{"formula": "AgF2Rb", "sg": "R-3m, rhombohedral", "case": "(10-10) face, 11.8 Å thick layer", "xc": "HSEsol+SOC", "ionization potential [eV]": 4.99}